First-principles data

Within G0W0 from r²SCAN, before the exciton, BiTlO2 (P2/c, monoclinic) is found to have a computed band gap by G0W0, before the exciton of 2.02 eV.
Mg2OsH6 (Fm-3m) was studied in G0W0 from r²SCAN, before the exciton, where its computed band gap by G0W0, before the exciton equals 5.09 eV.